bare GaP(110) surface, neutral C atom on P's site, 1.25 nm² simulation cell
functional: r2SCAN+rVV10
remark: this method missed its lab check
segregation energy from the sixth atomic layer to the top atomic layer (negative if favourable): -0.15 eV
segregation energy from the sixth atomic layer to the second atomic layer (negative if favourable): -0.18 eV
segregation energy from the sixth atomic layer to the third atomic layer (negative if favourable): 0.07 eV
segregation energy from the sixth atomic layer to the fourth atomic layer (negative if favourable): -0.05 eV